First-principles data

1. clean Ru(0001) slab relative to GaN(0001) with H₂O on one quarter of the topmost Ga atoms and OH on all the others, initial uptake of bis(ethylcyclopentadienyl)ruthenium with no inhibitor, under 10 Pa of precursor: transition-state theory on rev-vdW-DF2//r2SCAN+rVV10 (no better than guessing on published processes) (remark: this method missed its lab check on sticking probabilities; first steps on ideal surfaces, not a film's selectivity; the slab has a lower form; this approach missed its lab check on selectivity; uptake on GaN may be too low; uptake on Ru(0001) may be too high) base-10 logarithm of the uptake rate on Ru(0001) relative to GaN at 150 °C 27.6, base-10 logarithm of the uptake rate on Ru(0001) relative to GaN at 250 °C 23.4, base-10 logarithm of the uptake rate on Ru(0001) relative to GaN at 350 °C 20.5